Simulation summary

crystal; space group; case; method; work function [eV]
rock-salt SiTe (111) surface; -; -; r²SCAN+rVV10; 4.49
Y5Ge3; P63/mcm; (10-12) surface; r²SCAN; 3.40
ScCo2Si2; I4/mmm; (103) surface, no spin; r²SCAN; 4.46
AgAsSe; Pnma; (010) surface; r²SCAN; 5.20
Bi4Mn3ScO12 (10-1) surface; C2, #5; -; r²SCAN; 3.73
Sc3Ni3Al (130) surface; Cmcm, #63; NSP calculation; r²SCAN; 3.85
Y4AuAl12 (111) surface; Im-3m, #229; -; r²SCAN; 4.28
Fe2Cd; Fd-3m; (100) surface; r²SCAN; 4.04
Fe8Co2Ga (40-3) surface; C2/m, #12; -; r²SCAN; 4.82
TiV5 (201) surface; C2/m, #12; -; r²SCAN; 3.71
Mn2Pt5Ga; Cmmm; (111) surface; r²SCAN; 4.76
V4AlC3 MAX phase (10-12) surface; P63/mmc, #194; -; r²SCAN; 3.80
Mn2Co3Al (131) surface; Cmmm, #65; -; r²SCAN; 4.62
V4Zn (103) surface; I4/mmm, #139; -; r²SCAN; 3.91
ZnRuO4 (11-1) surface; P2/c, #13; -; r²SCAN; 6.59
CeNiGa6; P4/mmm; (001) surface; r²SCAN; 3.35